DFT results

Within r2SCAN meta-GGA, a (11-2) slab of MoRh16Pt7 (Cm, #8) is found to have a surface energy of 2.47 J/m².
Within r2SCAN meta-GGA, a (103) slab of ZnIn2GeP4 (I-42m, #121) is found to have a surface energy of 0.87 J/m².